compound	theory	remark	thermochemical threshold at 0 K [eV]
gas-phase ion-pair formation e⁻ + InBr3(PMe3) → InBr2(PMe3)⁺ + Br⁻ + e⁻	PBE0-D3(BJ)//ωB97X-D3(BJ)	not checked against measurements	6.41
the gas-phase ion-pair formation e⁻ + GaMe(tBu) → GaMe⁺ + tBu⁻ + e⁻	CCSD(T)//ωB97X-D3(BJ)	not checked against measurements	8.90